Simulation summary

Task: estimate the HSE06 ΔSCF on r²SCAN+rVV10 geometries result for a C atom (bonded to 3 H and C; one of 3 alike) of intact adsorbed GaEt3 on amorphous Al2O3 surface with OH at an areal density of 7.2 nm⁻² (coverage 0.90 × 10¹⁴ cm⁻²) (remark: its lab check passed, but had no case like this; one small patch, and a learned potential made the glass; the surface is metastable, as it has a lower form).
Answer: core-level C 1s binding energy (from the vacuum level of the adsorbate-free surface, calibrated to one measured line) 289.24 eV

Task: estimate the r²SCAN+rVV10 result for polar orthorhombic Hf0.5Zr0.5O2 (space group Pca2_1) with 6.25% of the cations replaced by La and 6.25% by P (stress-free, one Hf14Zr14La2P2O64 SQS, monodomain, 1 = long axis, 3 = polarization direction with fluorite as the nonpolar reference) (remark: not checked against measurements; the polar phase is strongly distorted; a more distorted form of the stress-free polar phase is lower).
Answer: piezoelectric constant e31 -0.03 C/m², piezoelectric constant e32 -5.06 C/m², piezoelectric constant e15 0.33 C/m² and piezoelectric constant e24 0.28 C/m²

Q: What does r2SCAN meta-GGA give for diffusion of the Si self-interstitial along the Σ11 (113)[1-10] symmetric tilt grain boundary in fluorite NiSi2 (remark: not checked against measurements; the defect's lowest form includes an antisite, and might come apart)?
A: The migration barrier in the easiest direction minus the bulk's is 0.07 eV and the migration barrier in the easiest direction minus the bulk's, plus the segregation energy is -3.40 eV.

Task: estimate the r²SCAN+rVV10 result for a C atom (in C8H24N4Zr; bonded to 3 H and N; one of 8 alike) of reacted Zr(NMe2)4 (split into C6H18ClN3Zr (with Cl from the slab, with no bond to the surface) and C2H6N (on Si)) on Cl-terminated Si(100)-(2×1) (one Cl per dimer atom) (coverage 0.85 × 10¹⁴ cm⁻²) (remark: other products may be lower).
Answer: shortest bond length C-H 1.09 Å, longest bond length C-H 1.10 Å, bond length C-N 1.44 Å and height above the adsorbate-free surface's top heavy atom 3.3 Å

Task: estimate the ωB97X-D3(BJ) result for gaseous Ga(SiH2CH3)(CH3)2.
Answer: dipole moment 0.89 D

Task: estimate the ωB97M-V//ωB97X-D3(BJ) result for the gas-phase protolysis Si(CH3)3(N(CH3)2) + HCl → SiCl(CH3)3 + HN(CH3)2 (remark: this method missed its lab check on activation energies).
Answer: activation enthalpy at 298 K (from separated reactants, singlet path) 8.9 kJ/mol

Task: estimate the rev-vdW-DF2//r²SCAN+rVV10 result for the reaction O(surface) + F2(g) → 2 F(surface) + 1/2 O2(g) on initially clean anatase TiO2(101) after substitution of 2.6 O atoms per nm², each by 2 F (surface unit cell of 1.16 nm²) (remark: not checked against measurements).
Answer: mean reaction energy (from zero up to this coverage) -4.31 eV

Task: estimate the r2SCAN meta-GGA result for an Ir_Si center in beta-Si3N4 (minimum-energy configuration at every charge state) (remark: not checked against measurements).
Answer: transition level above valence band (+1/0) 1.16 eV, pressure coefficient of the transition level's height above the valence band (+1/0) 3 meV/GPa and pressure coefficient of the transition level's depth below the conduction band (+1/0) 12 meV/GPa

Task: estimate the RPBE ΔSCF on r²SCAN+rVV10 geometries result for a surface Co atom (bonded to 9 Co, and to 2 C of the adsorbate; 0.1 Å above the adsorbate-free surface's top heavy atom) beside intact adsorbed hexafluorobutadiene on clean (0001) surface of cobalt (coverage 1.19 × 10¹⁴ cm⁻²) (remark: its lab check passed, but had no case like this; its calibration, in a metal, may not carry over; about the mean of a spin-split line).
Answer: core-level Co 2p3/2 binding energy (from the Fermi level, calibrated to one measured line) 778.45 eV

Q: What does PBEsol ΔSCF on r²SCAN+rVV10 geometries give for a Mg atom (in C5H5Mg; bonded to 5 C, and to 3 O of the surface) of the adsorbed product of the step O-H* + MgCp2 → O-Mg(C5H5)* + CpH on hydroxylated MgO(111) surface with 13.1 bridging OH groups per nm² (coverage 1.09 × 10¹⁴ cm⁻²) (remark: its lab check passed, but had no case like this; its calibration, in a metal, may not carry over; the product may have lower forms)?
A: The core-level Mg 2p3/2 binding energy (from the vacuum level of the adsorbate-free surface, calibrated to one measured line) is 52.54 eV.

Q: What does rev-vdW-DF2 give for an ordered monolayer of the phosphonic acid C12H27O3P (R-PO(OH)2 → RPO3* + H2, R = dodecyl) on bare Ta(110) (5.21 molecules per nm², 2 per cell) (remark: not checked against measurements)?
A: The reaction energy per molecule (from the uncoated surface and the gas, negative if favourable) is -4.46 eV, the reaction energy per area (from the uncoated surface and the gas, negative if favourable) is -23.3 eV/nm² and the work function of the uncoated surface is 5.06 eV.

Task: estimate the ωB97M-V//ωB97X-D3(BJ) result for the gas-phase dissociative ionization e⁻ + InHMe → InMe⁺ + H + 2 e⁻ (remark: not checked against measurements).
Answer: thermochemical threshold energy at 0 K 8.82 eV

Q: What does ωB97M-V//ωB97X-D3(BJ) give for the bimolecular gas-phase addition step H2O + MoOF4 → Mo(OH)2F4?
A: The Eckart tunneling factor at the highest transition state (100 °C) is 5.1, the Eckart tunneling factor at the highest transition state (200 °C) is 2.5, the Eckart tunneling factor at the highest transition state (300 °C) is 1.8 and the Eckart tunneling factor at the highest transition state (400 °C) is 1.5.

Task: estimate the rev-vdW-DF2 result for Co(CH2CHCH2)(CO)3* dissociation to Co(CH2CHCH)(CO)3* + H* on the CoSi(100) surface exposing both Co and Si.
Answer: C-H distance in the transition state (breaking bond) 1.54 Å, magnitude of the transition state's imaginary frequency (rigid slab) 602 cm-1, net Bader charge on the adsorbate in the transition state -0.66 e and zero-point correction to the forward barrier -0.13 eV

Task: estimate the rev-vdW-DF2//r²SCAN+rVV10 result for the reaction O-H* + P(NMe2)3 → O-P(NMe2)2* + HNMe2 (first ligand exchange) on alpha-cristobalite SiO2 (101) surface, single silanol coverage 4.9 /nm² (surface cell area 1.63 nm²) (remark: not checked against measurements).
Answer: adsorption energy before reaction (negative if bound) -0.86 eV, reaction energy (from the separated reactants to the separated products) -0.82 eV, reaction energy (from the separated reactants to the separated products, at the best site found) -0.92 eV, reaction energy (from the separated reactants to the adsorbed products, before desorption) -0.98 eV and desorption energy of the gaseous product 0.16 eV

Task: estimate the DFT (PBEsol) result for the band of the antisymmetric C-H stretch of CH3 bonded to C (2 modes per cell) at the reacting site after the step EtSH → SEt* + H* (EtSH dissociates at a bond to H) on clean (0001) surface of ruthenium (1.0 nm² supercell) (remark: such values missed their lab check in r2SCAN+rVV10; the product may have lower forms).
Answer: harmonic wavenumber (intensity-weighted mean) 3026 cm-1

Q: What does r²SCAN+rVV10 give for Sn(NMe2)4 adsorbed on Ge(100)-(2×1), with one Cl on each dimer atom (not dissociated, surface concentration 0.78E14 cm-2) (remark: the gap nearly closes, so it's sensitive to the cell and method; at best metastable, as a reacted form is lower in r2SCAN+rVV10)?
A: The deformation energy of the surface is 0.01 eV, the deformation energy of the adsorbate is 0.02 eV, the interaction energy of the deformed adsorbate and surface is -0.63 eV and the nonlocal dispersion term of the adsorption energy is -0.42 eV.

Q: What does r²SCAN+rVV10 give for H2 adsorbed on amorphous HfO2 with 6.7 OH per nm², carrying the product of O-H* + RuO4 → O-RuO3(OH)* (1.19 nm² surface unit cell) (remark: one patch of a glass that a learned potential made)?
A: The change in the cell's dipole moment on adsorption (positive if its positive end points outward) is 0.01 e Å, the zero-point correction to the adsorption energy is 0.05 eV and the harmonic entropy of adsorption (250 °C, 1 bar) is -70 J/(mol K).

Q: What does r2SCAN meta-GGA give for a Ga atom (with a share of the trapped electrons; neighbours O at 1.85, 1.88 and 1.89 Å; nearest metal Zn at 2.48 Å; 1.71 Å from the defect) at an O vacancy (charge 0; the missing O was bonded to 1 Ga and 2 Zn; nearest metals Zn at 1.6 Å, Ga at 1.7 Å, Zn at 1.8 Å, Zn at 2.7 Å and Zn at 3.3 Å) in non-crystalline InGaZnO4 (remark: such values missed their lab check; a learned potential made the glass; the sign means little, as η is near 1)?
A: The quadrupole coupling C_Q of ⁷¹Ga is -11.9 MHz and the field-gradient asymmetry η is 0.95.

Task: estimate the DFT (PBEsol) result for the step along [3-31] on the (110) surface of WSi2 (C11b structure, unreconstructed, one layer high, from the vicinal (4 3 -3) surface with terraces 7.9 Å wide, for the W atom with 9 neighbours within 3.13 Å).
Answer: outward displacement from the bulk site (normal to the vicinal surface) -0.03 Å, mean change in its bond lengths from the bulk -0.4 % and centre of its occupied d states (relative to the Fermi level) -2.65 eV

Task: estimate the ωB97M(2) with measured sublimation enthalpies and rev-vdW-DF2's formation energy of the solid result for the reaction Ti(N(CH3)2)4(g) + Si2H6(g) → TiSi2(s) + 4 CH3NCH2(g) + 5 H2(g) (remark: the same calculation in ωB97M-V missed its lab check).
Answer: reaction enthalpy at 298 K 3.52 eV

Q: What does a collision-limit estimate on PBE0-D3(BJ) give for the gas-phase reaction SnCl3I → SnCl3 + I (remark: not checked against measurements)?
A: The log10 of an upper bound on the high-pressure rate constant in s⁻¹ (200 °C) is -8.8, the log10 of an upper bound on the high-pressure rate constant in s⁻¹ (300 °C) is -4.3 and the log10 of an upper bound on the high-pressure rate constant in s⁻¹ (400 °C) is -1.2.

Task: estimate the CCSD(T)//PBE0-D3(BJ) result for the gas-phase reaction Ni(Me-amd)2 → Ni(CH3NC(CH3)NCH2) + HMe-amd (HMe-amd: N,N'-dimethylacetamidine, Me-amd: N,N'-dimethylacetamidinate) (remark: the same calculation in ωB97M-V missed its lab check on main-group barriers; the saddle lies below the separated products; the program warned about an electronic state; a bond opens before this saddle, over an unknown barrier).
Answer: activation enthalpy at 298 K (one step) 200.3 kJ/mol

Q: What does unimolecular rate theory on PBE0-D3(BJ) give for gaseous HfCl3 (partial pressure 10 Pa in 100 Pa of N2) (remark: the same calculation in ωB97M-V missed its lab check on main-group rates)?
A: The log10 of an upper bound on the total one-step unimolecular decomposition rate in s⁻¹ (100 °C) is -56.0, the log10 of an upper bound on the total one-step unimolecular decomposition rate in s⁻¹ (200 °C) is -41.4, the log10 of an upper bound on the total one-step unimolecular decomposition rate in s⁻¹ (300 °C) is -31.9 and the log10 of an upper bound on the total one-step unimolecular decomposition rate in s⁻¹ (400 °C) is -25.3.

Task: estimate the ωB97M-V without VV10//ωB97X-D3(BJ) result for gaseous Hf(tBu)Cl3 (name: (tert-butyl)trichlorohafnium).
Answer: dipole moment 1.78 D

Q: What does r²SCAN with HSE06 band edges give for a Mg_i center in wurtzite AlN (under the most favourable growth conditions for the dopant, Δμ_Mg = 0 eV relative to the elemental phase) (remark: a lower state may be missing; not checked against measurements)?
A: The formation energy with Fermi level at valence band top (charge +2) is -1.03 eV, the formation energy with Fermi level at valence band top (charge 0) is 9.09 eV and the formation energy with Fermi level in mid gap is 4.57 eV.

Task: estimate the LAK on r²SCAN geometries result for an O atom (bonded to 3 In and 1 Ga; 3.29 Å from the defect) at interstitial H (charge -1; as a hydroxyl; nearest metals Ga at 2.3 Å, In at 2.6 Å, Ga at 2.7 Å, In at 3.0 Å and Ga at 3.5 Å) in amorphous In-Ga oxide (In:Ga = 2:1) (remark: such values missed their lab check; a learned potential made the glass; it may ionize in a larger cell; metals trap two of the electrons, and in HSE06 such forms are almost never as stable as charge +1; includes a lasting rearrangement of the glass).
Answer: quadrupole coupling C_Q of ¹⁷O 2.99 MHz

Task: estimate the rev-vdW-DF2 with spin-orbit coupling result for monolayer HfSe2 on a polar monolayer of CuInP2Se6 (√3×√3 on 1×1 cells, rotated by 30°, the polar layer strained to fit, the polar layer's dipole towards HfSe2, which lies on its side with the Cu) (remark: not checked against measurements).
Answer: valence band offset (HfSe2's edge minus the polar layer's) 0.171 eV, valence band edge of HfSe2 relative to the vacuum below the polar layer -5.703 eV, conduction band offset (HfSe2's edge minus the polar layer's) -0.437 eV and conduction band edge of HfSe2 relative to the vacuum below the polar layer -5.390 eV

Q: What does RPBE on r²SCAN+rVV10 geometries give for one Pb atom on free-standing monolayer 1H-WSe2 with one Se vacancy in the upper face (remark: not checked against measurements)?
A: The barrier to pass through the sheet from where it lands (from above) is 7.07 eV and the barrier to pass through the sheet from where it lands (from below) is 5.50 eV.

Q: What does RPBE give for Cl at the Mo/SiO2 coincidence phase boundary, (110) plane of Mo against the O-terminated (0001) plane of α-quartz SiO2 (one solute per 1.19 nm² of interface, lattice-matched at 17:6 surface cells with a 4.7° twist, mismatch strain of -0.9% and -4.3% taken up by SiO2) (remark: not checked against measurements; an idealized interface, with no sites tried inside the SiO2; the partner has distorted)?
A: The segregation energy from a substitutional site in bulk Mo (negative if bound) (most stable site) is -3.75 eV.

Task: estimate the PBE0-D3(BJ)//ωB97X-D3(BJ) result for the SiH2I⁺ + F + 2e⁻ channel in electron ionization of gaseous SiH2FI (remark: not checked against measurements).
Answer: thermochemical threshold energy at 0 K 13.88 eV

Task: estimate the harmonic transition-state theory on RPBE//rev-vdW-DF2 result for the reaction SiH3OC(CH3)(CHC(CH3)(O))* → SiH2OC(CH3)(CHC(CH3)(O))* + H* on Sc/Si-terminated ScSi(010) (axes c < a < b) (remark: the program warned about an electronic state; it probably has a faster way to split).
Answer: log10 of the backward rate constant in s⁻¹ (300 °C, per site at unit coverages) 7.1